Simulation summary

(110) CsCl-type FeAl surface, 8.0 Å film | PET-OMat-S (machine-learned potential) | surface formation energy: 1.8 J/m2